DFT results

WS2, sheet, in-plane εxx = εyy = +1% by DFT-HSE06 => VBM depth below vacuum 6.26 eV
ordered W0.5Mo0.5STe, sheet, in-plane εxx = εyy = +4.8% by DFT-PBEsol => VBM depth below vacuum 5.19 eV
ordered WSe1.5Te0.5, sheet, in-plane εxx = εyy = +0.8% by r2SCAN+SOC (remark: doubtful) => VBM depth below vacuum 4.72 eV
Sb2SeTe2, sheet, uniaxial strain εxx = +0.75%, x ∥ shortest lattice vector by PBE0@PBE (remark: doubtful) => VBM depth below vacuum 5.51 eV
Bi5SbSeTe8, sheet, uniaxial strain εxx = +0.75%, x ∥ shortest lattice vector by PBE0@PBE => VBM depth below vacuum 5.82 eV
ZrSSe, sheet, in the SnSSe lattice by HSE03 => VBM depth below vacuum 6.40 eV
GaTe, sheet by DFT-PBEsol => VBM depth below vacuum 5.35 eV
SbInSeTe2, sheet by RPBE (remark: doubtful) => VBM depth below vacuum 4.65 eV
ScInSb2S6, sheet by DFT-PBE (remark: doubtful) => VBM depth below vacuum 5.76 eV
ScAsSe2Te, sheet by DFT-r2SCAN (remark: doubtful) => VBM depth below vacuum 4.74 eV
MoTe2, sheet by DFT-HSE06 => VBM depth below vacuum 5.19 eV
ordered In0.5Ga0.5S0.5Se0.5, sheet by PBE+D3(BJ) => VBM depth below vacuum 5.82 eV